Computed values

compound, space group, case, method, remark, result
sinoite (Si2N2O), -, "nitrogen vacancy defect, total magnetization (μB): 0 for q = +1, 1 for q = 0", DD-r²SCAN, the same atoms are lower as another defect; such values missed their lab check, "relaxation energy (charge +1, from the geometry of charge 0) 1.38 eV; Huang Rhys factor (charge +1, from the geometry of charge 0) 39; effective phonon energy (charge +1, along the +1/0 configuration coordinate) 31 meV; relaxation energy (charge 0, from the geometry of charge +1) 1.51 eV; Huang Rhys factor (charge 0, from the geometry of charge +1) 38; effective phonon energy (charge 0, along the +1/0 configuration coordinate) 35 meV"
zinc-blende Si0.5Ge0.5, F-43m, "zinc interstitial defect, ordered alloy, total magnetic moment 1 μB for q = +1 and 0 μB for q = 0", DD-r²SCAN, such values missed their lab check, "relaxation energy (charge +1, from the geometry of charge 0) 0.02 eV; Huang Rhys factor (charge +1, from the geometry of charge 0) 0.72; effective phonon energy (charge +1, along the +1/0 configuration coordinate) 26 meV; relaxation energy (charge 0, from the geometry of charge +1) 0.02 eV; Huang Rhys factor (charge 0, from the geometry of charge +1) 0.69; effective phonon energy (charge 0, along the +1/0 configuration coordinate) 25 meV"
InGaZnO4, P2/m, "sulfur-on-oxygen substitution, with an ordered cation distribution, O site with local environment 2 Ga + 2 Zn, mean neighbour distance 2.03 Å, net spin moment 1 μB when the charge is +1 and 0 μB when it is 0, in a metastable geometry when it is 0", HSE06, one charge is never the lowest (negative U); such values missed their lab check, "relaxation energy (charge +1, from the geometry of charge 0) 0.65 eV; Huang Rhys factor (charge +1, from the geometry of charge 0) 18; effective phonon energy (charge +1, along the +1/0 configuration coordinate) 27 meV; relaxation energy (charge 0, from the geometry of charge +1) 0.76 eV; Huang Rhys factor (charge 0, from the geometry of charge +1) 21; effective phonon energy (charge 0, along the +1/0 configuration coordinate) 29 meV"
HfZrO4, Pc, "W on Hf's site, net spin 3 μB at charge -1 and 2 μB at charge -2", HSE06, one charge is never the lowest (negative U); such values missed their lab check, "relaxation energy (charge -1, from the geometry of charge -2) 1.23 eV; Huang Rhys factor (charge -1, from the geometry of charge -2) 44; effective phonon energy (charge -1, along the -1/-2 configuration coordinate) 23 meV; effective phonon energy (charge -2, along the -1/-2 configuration coordinate) 25 meV"
ordered Ge0.25Si0.75, P-4m2, "gadolinium-on-silicon substitution, ordered alloy, host site 2g (neighbors: 2 × Si, 2 × Ge, ⟨d⟩ = 2.38 Å)", DD-RSH-CAM, "a charge may not be stable; unreliable, as a larger cell changes the relaxation energy greatly; this method missed its lab check on levels", relaxation energy (electron capture at charge 0) 0.41 eV; mean phonon energy (electron capture at charge 0) 14 meV
4H-SiC, -, "silver-on-silicon substitution, Si_h site, net magnetic moment 3 μB when the charge is 0 and 2 μB when it is -1", HSE06, the spin is unsure; such values missed their lab check, "relaxation energy (charge 0, from the geometry of charge -1) 0.26 eV; Huang Rhys factor (charge 0, from the geometry of charge -1) 4.3; effective phonon energy (charge 0, along the 0/-1 configuration coordinate) 48 meV; relaxation energy (charge -1, from the geometry of charge 0) 0.27 eV; Huang Rhys factor (charge -1, from the geometry of charge 0) 4.3; effective phonon energy (charge -1, along the 0/-1 configuration coordinate) 50 meV"
HfO2, Pca21, "interstitial H, net spin 0 μB at charge +1 and 1 μB at charge 0", DD-r²SCAN, one charge is never the lowest (negative U); from an extrapolated curve; such values missed their lab check, "relaxation energy (charge 0, from the geometry of charge +1) 1.45 eV; Huang Rhys factor (charge 0, from the geometry of charge +1) 32"
diamond cubic Si, Fd-3m, "S on Si's site next to interstitial Ni, net spin 0 μB at charge 0 and 1 μB at charge -1, in a metastable form at charge 0", DD-r²SCAN, it has rearranged away from the named sites; such values missed their lab check, "relaxation energy (charge 0, from the geometry of charge -1) 0.10 eV; Huang Rhys factor (charge 0, from the geometry of charge -1) 4.6; effective phonon energy (charge 0, along the 0/-1 configuration coordinate) 21 meV; relaxation energy (charge -1, from the geometry of charge 0) 0.10 eV; Huang Rhys factor (charge -1, from the geometry of charge 0) 4.7; effective phonon energy (charge -1, along the 0/-1 configuration coordinate) 22 meV"